Calculated properties

the gas-phase reaction Ti(nPr)(OMe)3 → Ti(OMe)3 + nPr / ωB97M-V//PBE0-D3(BJ) / ΔG_rxn at 500 K and 1 bar: 113 kJ mol⁻¹ / ΔG_rxn at 700 K and 1 bar: 70 kJ mol⁻¹
asymmetric Σ75 boundary between bcc Mo grains with (3 -4 0) and (2 -11 10) boundary planes, misorientation 52.2°, with an interstitial S atom, site ranked 85 of 93 from the most stable by a learned potential, 0.67 solute atoms per nm² / LAK + Landauer transport (remark: the same calculation in r2SCAN missed its lab check on pure metals' clean boundaries; the solute changed the boundary's structure) / ΔRA relative to the clean boundary: 0.111 fΩ m² / RA product: 1.11 fΩ m² / mean electron reflectivity seen from the (3 -4 0) grain: 56.1 % / mean electron reflectivity seen from the (2 -11 10) grain: 55.4 % / Landauer–Büttiker conductance per unit area: 0.5025 ×10¹⁵ S/m²